Computed values

Hf2TiSiO8 (P2/m), 9 GPa by HSE06 → calculated minimum direct band gap 3.965 eV
In3Al2PSb4 (C2), (001) biaxial strain, ε = -1.5% by GW (G₀W₀@r2SCAN) → calculated minimum direct band gap 1.388 eV